Computed values

HgAsP (112) (P41212, no. 92); r2SCAN; surface energy per unit area: 0.42 J/m^2
SmTm9Bi2Pt2Sn7Ge2SiO42 (C2/m); r2SCAN (remark: 4f moments left out); net magnetic moment μ: 0.00 μB per atom
calcium chromium rhenium oxide (Ca2CrRe2O12) (P21, no. 4), (100)-oriented surface, no spin; r2SCAN (remark: perhaps lowered by a distortion); surface energy per unit area: 0.30 J/m^2
Ag4SbPS6 (Cm, no. 8); r2SCAN; elastic shear modulus: 12 GPa; Young's modulus (Y): 34 GPa
barium osmium iridium phosphide (BaOsIrP2) (I-4m2, no. 119); r2SCAN, with independent particles; Im(ñ) of the film at 248 nm: 1.49; n_film(248 nm): 2.38
SmLuO2(O2) (Cm, no. 8); HSE06 (remark: 4f levels left out); calculated bandgap: 5.65 eV
LiGeNbO5 (10-1) (P21/c, no. 14); r2SCAN+rVV10 (remark: may be polar); surface energy per unit area: 1.70 J/m^2
ZnBeTe2 (P-4m2), temperature: 300; Boltzmann equation in the hybrid HSE06; HSE06 lattice thermal conductivity κ_lat at 300 K, averaged over x, y and z: 13.6 W m-1 K-1; HSE06-BTE phonon thermal conductivity at 300 K, minimised over all directions: 8.13 W m-1 K-1; ratio of maximum to minimum directional lattice thermal conductivity at 300 K from the Boltzmann transport equation with HSE06: 2.00; mean relative phonon linewidth at 300 K (BTE, HSE06): 0.71 %; coherence fraction κC/κL at 300 K (HSE06, BTE): 1.58 %
Ag3GeSi4P7 (R3m, no. 160), temperature: 300; Boltzmann equation in PET-MAD, on a structure that the potential relaxed and DFT didn't; proportion of lattice thermal conductivity due to interband phonon tunnelling at 300 K (Boltzmann transport, machine-learned interatomic potential): 8.00 %; proportion of heat-carrying phonon scattering due to 4-phonon interactions at 300 K (Peierls-Boltzmann equation, machine-learning force field): 8.5 %; phonon mean free path at 50% cumulative lattice thermal conductivity at 300 K (BTE, machine-learning potential): 21.1 nm; MLIP lattice thermal conductivity in the a direction at 300 K from the phonon BTE: 2.63 W m-1 K-1; MLIP-based phonon thermal conductivity in the b direction at 300 K from Boltzmann transport theory: 2.63 W m-1 K-1; lattice contribution to the c-axis thermal conductivity at 300 K from Boltzmann transport theory with a machine learning potential (MLP): 2.89 W m-1 K-1
LaCuO3 (Ibca), (011) surface; r2SCAN+U; surface energy per unit area: 0.83 J/m^2
TlCu2AsS4 (Ama2, no. 40); HSE06; mean atomic volume: 22.6 Å³/atom
PdBr2 (palladium(II) bromide) (Pnnm, no. 58), temperature: 600, carriers: electrons, doping: 19; r2SCAN's bands with HSE06's correction to the gap (with spin-orbit coupling); calculated band gap in the presence of spin-orbit coupling: 1.99 eV